First-principles data

Compound & System & Functional & Remark & Result \\
\hline
hydroxylated α-cristobalite SiO$_2$(101) (single silanols, 4.9 OH/nm²) & band of the bend of OH bonded to Si and Zr (mixed with the Si-O stretch of OH bonded to Si; one mode per cell) at the reacting site before the step Zr-O-H* + Hf(NMe2)4 → Zr-O-Hf(NMe2)3* + HNMe2 (earlier: ZrCl4 binds at O-H and loses Cl as HCl, then H2O replaces the grafted group's Cl with OH, releasing HCl (three times)), 1.6 nm² cell & rev-vdW-DF2 & not checked against measurements & infrared intensity per cell for polarization perpendicular to the surface 2.0 km/mol \\
β-Si$_3$N$_4$(0001) with 6.0 NH$_2$/nm² and 6.0 NH/nm² & band of the scissor of NH2 bonded to Si (3 modes per cell) at the reacting site before the step N-H* + RuCp2 → N-Ru(C5H5)* + CpH, 1.5 nm² cell & r2SCAN+rVV10 & not checked against measurements & infrared intensity per cell for polarization perpendicular to the surface 94 km/mol \\
dimerized Si(100) slab (2×1 reconstruction, one terminal H per dimer atom) & band of the bend of CH bonded to two C (the 9th highest in wavenumber of 9 such; one mode per cell) at the reacting site after the step Si-H* + SiPh(OMe)3 → Si-SiPh(OMe)2* + MeOH, 1.2 nm² cell & r2SCAN+rVV10 & not checked against measurements; the product may have lower forms & infrared intensity per cell for polarization perpendicular to the surface 24 km/mol \\
hydroxylated (001) surface of monoclinic HfO$_2$ with 7.6 bridging OH groups per nm² & band of the O-H stretch of OH bonded to two Hf (one mode per cell) at the reacting site before the step O-H* + O-MoO2Cl* → (O)2MoO2* + HCl (earlier: MoO2Cl2 binds at O-H and loses Cl as HCl), 1.1 nm² cell & PBEsol & not checked against measurements; rough, from few k-points & absolute IR intensity A per cell (E ∥ surface, both directions summed) 8.8 km/mol \\
(10-10) surface of AlN with one OH group bonded to each outermost aluminum and one hydrogen atom to each outermost nitrogen & band of the N-H stretch of weakly hydrogen-bonded NH bonded to three Al (2 modes per cell) at the reacting site before the step O-H* + MoO2Cl2 → O-MoO2Cl* + HCl, 0.9 nm² cell & r2SCAN+rVV10 & not checked against measurements & infrared intensity per cell for polarization perpendicular to the surface 31 km/mol \\
pristine Ir(111) slab & band of the C-H stretch of CH2 bonded to C and Ir (the lower in wavenumber of 2 such; one mode per cell) at the reacting site after the step ZnEt* → Zn* + Et* (earlier: ZnEt2 dissociates at its bond to Et), 1.0 nm² cell & r2SCAN+rVV10 & not checked against measurements; noisy force constants; the product may have lower forms & infrared intensity per cell for polarization perpendicular to the surface 0.1 km/mol \\
pristine Mo(110) slab & band of the C-H stretch of CH3 bonded to Mo and Si (the 2nd highest in wavenumber of 3 such; one mode per cell) at the reacting site after the step SiHMe3 → SiMe3* + H*, 1.1 nm² cell & PBEsol & not checked against measurements; the product may have lower forms & infrared intensity per cell for polarization perpendicular to the surface 0.3 km/mol \\
amorphous InGaZnO$_4$ surface model (OH coverage = 6.9 nm⁻²) & band of the antisymmetric deformation of CH3 bonded to C (6 modes per cell) at the reacting site before the step O-H* + O-SiH2(NHtBu)* → (O)2SiH2* + tBuNH2 (earlier: SiH2(NHtBu)2 binds at O-H and loses NHtBu as tBuNH2), 1.2 nm² cell & r2SCAN+rVV10 & not checked against measurements; one small patch, and a learned potential made the glass & infrared intensity per cell for polarization perpendicular to the surface 11 km/mol \\
Si$_{0.5}$Ge$_{0.5}$(100) dimer row with OH on Si and H on Ge in every dimer, alternating side to side & band of the Si-O stretch of OH bonded to Si (mixed with the bend of OH bonded to Si; motion of the slab's own bonds; one mode per cell) at the reacting site after the step O-H* + Hf(NMe2)4 → O-Hf(NMe2)3* + HNMe2, 1.2 nm² cell & PBEsol & not checked against measurements; one random arrangement of the alloy; the product may have lower forms; rough, from few k-points & absolute IR intensity A per cell (E ∥ surface, both directions summed) 29 km/mol \\
p(2×2) buckled-dimer reconstruction of clean Ge(100) & band of the C-C stretch of CH3 bonded to C (mixed with the N-C stretch of CH3 bonded to N; the 2nd highest in wavenumber of 3 such; 2 modes per cell) at the reacting site after the step Hf(NEtMe)4 → Hf(NEtMe)3* + NEtMe*, 1.3 nm² cell & rev-vdW-DF2 & not checked against measurements; the product may have lower forms & infrared intensity per cell for polarization perpendicular to the surface 26 km/mol \\
pristine Rh(111) slab & band of the Rh-C stretch of CH3 bonded to Al and Rh (one mode per cell) at the reacting site before the step Cl* + AlMe2* → AlMe2Cl (earlier: AlMe2Cl monomer dissociates at its bond to Cl), 1.0 nm² cell & PBEsol & not checked against measurements & infrared intensity per cell for polarization perpendicular to the surface 1.0 km/mol \\
GaN(10-10), with one NH2 on each top Ga and one H on each top N & band of the antisymmetric N-H stretch of weakly hydrogen-bonded NH2 bonded to Ga (one mode per cell) at the reacting site after the step N-H* + HfCl4 → N-HfCl3* + HCl, 1.0 nm² cell & PBEsol & not checked against measurements; the product may have lower forms & infrared intensity per cell for polarization perpendicular to the surface 0.0 km/mol \\